Simulation summary

r²SCAN predicts that trigonal TaMn8Ru3 in P3m1 has an unscreened plasma frequency of 1.37 eV, a Fermi velocity vF (rms) of 1.19 ×10⁵ m/s, a figure of merit ρ0λ of 34.8 ×10⁻¹⁶ Ω m², a lowest Drude plasma frequency of 0.85 eV, a maximum plasma frequency of 1.56 eV and a resistivity × MFP along the best axis of 27.5 ×10⁻¹⁶ Ω m². r²SCAN gives hexagonal Hf2InN in P6_3/mmc an unscreened plasma frequency of 4.06 eV, a Fermi velocity vF (rms) of 5.57 ×10⁵ m/s, a figure of merit ρ0λ of 17.4 ×10⁻¹⁶ Ω m², a lowest Drude plasma frequency of 3.75 eV, a maximum plasma frequency of 4.21 eV and a resistivity × MFP along the best axis of 17.2 ×10⁻¹⁶ Ω m². r²SCAN gives cubic CuSb2S4 in Fd-3m an unscreened plasma frequency of 1.80 eV, a Fermi velocity vF (rms) of 2.99 ×10⁵ m/s and a figure of merit ρ0λ of 51.6 ×10⁻¹⁶ Ω m². r²SCAN gives AcSnH in Cmcm an unscreened plasma frequency of 2.44 eV, a Fermi velocity vF (rms) of 5.06 ×10⁵ m/s, a figure of merit ρ0λ of 47.2 ×10⁻¹⁶ Ω m², a lowest Drude plasma frequency of 1.54 eV, a maximum plasma frequency of 3.31 eV and a resistivity × MFP along the best axis of 28.8 ×10⁻¹⁶ Ω m². r²SCAN gives rhombohedral Y8GeSe3S4 in R-3m an unscreened plasma frequency of 3.64 eV, a Fermi velocity vF (rms) of 5.61 ×10⁵ m/s, a figure of merit ρ0λ of 22.6 ×10⁻¹⁶ Ω m², a lowest Drude plasma frequency of 3.32 eV, a maximum plasma frequency of 3.78 eV and a resistivity × MFP along the best axis of 20.9 ×10⁻¹⁶ Ω m². r²SCAN gives monoclinic Ni3Rh2B2 in C2/m an unscreened plasma frequency of 3.90 eV, a Fermi velocity vF (rms) of 2.55 ×10⁵ m/s, a figure of merit ρ0λ of 9.38 ×10⁻¹⁶ Ω m², a lowest Drude plasma frequency of 3.62 eV, a maximum plasma frequency of 4.13 eV and a resistivity × MFP along the best axis of 8.97 ×10⁻¹⁶ Ω m². r2SCAN+rVV10 predicts that tetragonal Ba7Bi2SbO2 in I4/mmm has an unscreened plasma frequency of 1.79 eV, a Fermi velocity vF (rms) of 3.27 ×10⁵ m/s, a figure of merit ρ0λ of 52.8 ×10⁻¹⁶ Ω m², a lowest Drude plasma frequency of 1.15 eV, a maximum plasma frequency of 2.03 eV and a resistivity × MFP along the best axis of 41.1 ×10⁻¹⁶ Ω m². r²SCAN predicts that orthorhombic TiAu2Zn2 in Cmcm has an unscreened plasma frequency of 3.79 eV, a Fermi velocity vF (rms) of 4.44 ×10⁵ m/s, a figure of merit ρ0λ of 17.0 ×10⁻¹⁶ Ω m², a lowest Drude plasma frequency of 2.42 eV, a maximum plasma frequency of 4.73 eV and a resistivity × MFP along the best axis of 12.0 ×10⁻¹⁶ Ω m². r²SCAN predicts that Pd8AgSe2 in Cm has an unscreened plasma frequency of 2.87 eV, a Fermi velocity vF (rms) of 3.13 ×10⁵ m/s, a figure of merit ρ0λ of 19.8 ×10⁻¹⁶ Ω m², a lowest Drude plasma frequency of 2.69 eV, a maximum plasma frequency of 3.04 eV and a resistivity × MFP along the best axis of 17.7 ×10⁻¹⁶ Ω m². r²SCAN predicts that hexagonal Zr5TiZn3 in P6_3/mcm has an unscreened plasma frequency of 1.15 eV, a Fermi velocity vF (rms) of 1.33 ×10⁵ m/s, a figure of merit ρ0λ of 55.8 ×10⁻¹⁶ Ω m², a lowest Drude plasma frequency of 0.97 eV, a maximum plasma frequency of 1.45 eV and a resistivity × MFP along the best axis of 38.8 ×10⁻¹⁶ Ω m². r²SCAN gives tetragonal Y2MgMnC in P4/mmm an unscreened plasma frequency of 2.10 eV, a Fermi velocity vF (rms) of 2.77 ×10⁵ m/s, a figure of merit ρ0λ of 37.0 ×10⁻¹⁶ Ω m², a lowest Drude plasma frequency of 1.89 eV, a maximum plasma frequency of 2.19 eV and a resistivity × MFP along the best axis of 34.2 ×10⁻¹⁶ Ω m². r²SCAN predicts that hexagonal TaPt3 in P6_3/mmc has an unscreened plasma frequency of 3.52 eV, a Fermi velocity vF (rms) of 4.05 ×10⁵ m/s, a figure of merit ρ0λ of 17.8 ×10⁻¹⁶ Ω m², a lowest Drude plasma frequency of 3.38 eV, a maximum plasma frequency of 3.79 eV and a resistivity × MFP along the best axis of 16.0 ×10⁻¹⁶ Ω m². r²SCAN gives tetragonal Ca2Pd3CuAl4 in P-4m2 an unscreened plasma frequency of 5.27 eV, a Fermi velocity vF (rms) of 6.63 ×10⁵ m/s, a figure of merit ρ0λ of 12.4 ×10⁻¹⁶ Ω m², a lowest Drude plasma frequency of 4.23 eV, a maximum plasma frequency of 5.72 eV and a resistivity × MFP along the best axis of 10.3 ×10⁻¹⁶ Ω m². r²SCAN predicts that monoclinic La2NiGa in P2_1/m has an unscreened plasma frequency of 2.30 eV, a Fermi velocity vF (rms) of 2.54 ×10⁵ m/s, a figure of merit ρ0λ of 25.9 ×10⁻¹⁶ Ω m², a lowest Drude plasma frequency of 1.64 eV, a maximum plasma frequency of 2.71 eV and a resistivity × MFP along the best axis of 20.8 ×10⁻¹⁶ Ω m². r²SCAN predicts that tetragonal Co2IrPd in P4/mmm has an unscreened plasma frequency of 6.35 eV, a Fermi velocity vF (rms) of 5.23 ×10⁵ m/s, a figure of merit ρ0λ of 7.53 ×10⁻¹⁶ Ω m², a lowest Drude plasma frequency of 5.32 eV, a maximum plasma frequency of 6.81 eV and a resistivity × MFP along the best axis of 6.37 ×10⁻¹⁶ Ω m². r²SCAN predicts that rhombohedral ZnAl3 in R-3m has an unscreened plasma frequency of 10.53 eV, a Fermi velocity vF (rms) of 14.1 ×10⁵ m/s, a figure of merit ρ0λ of 6.51 ×10⁻¹⁶ Ω m², a lowest Drude plasma frequency of 10.52 eV, a maximum plasma frequency of 10.56 eV and a resistivity × MFP along the best axis of 6.44 ×10⁻¹⁶ Ω m².